crystal, system, functional, remark, ⁷¹Ga quadrupole coupling C_Q (eQV_zz/h) [MHz]
"In-Ga-Zn oxide (amorphous, 1:3:2 metal atomic ratio)", "Ga atom (bonded to 4 O at 1.81 to 1.89 Å) (the higher in coupling of 2 such), non-defective cell, melt-quench realization 4", HSE06 on r2SCAN geometries, such values missed their lab check; a learned potential made the glass, 19.8